[rSCAN] PbSi2C3 [P3m1], neutral Si vacancy (site 1 of 4), 36-atom cell, from the pure elements (remark: doubtful: it includes the strain energy of another functional's geometry): defect formation energy = 2.66 eV
[r2SCAN] hexagonal CaHSBr [P6_3mc], (11-20) surface plane, 4.3 Å thick layer: EA = 2.29 eV
[PBEsol] rhombohedral La2RuSi [R3m], neutral B in an interstitial position, 28 atoms/cell (remark: doubtful: the average over energy may be far from the value at the Fermi level itself, and can even change the other way): electronic density of states near the Fermi level (within about 0.4 eV) = 0.977 states/eV per atom
[PBEsol] Ag2Al [C2/m], (100) surface, 14.8 Å film: surface energy σ = 1.16 J/m2
[HSE06] Y2RhNiAl, (100)-oriented film, ca. 8 Å thick, in the ordered crystal's own setting, outermost Al sites occupied by In: theoretical energy gap = 0.00 eV
[r²SCAN+SOC] monoclinic Zr2Pt2Ga [C2/c], (100) surface plane, 8.8 Å thick layer (remark: doubtful: it includes the strain energy of another functional's geometry): surface energy σ = 1.95 J/m2
[HSE06] A15 Nb3Ir, substitutional Cd on the Nb site, substitution level 1/24: electronic density of states near the Fermi level (within about 0.4 eV) = 0.454 states/eV per atom
[DD-RSH-CAM] triclinic NbSeO5 [P1]: theoretical width of the largest electronic gap close to EF = 5.514 eV, theoretical energy gap between occupied and unoccupied states = 5.514 eV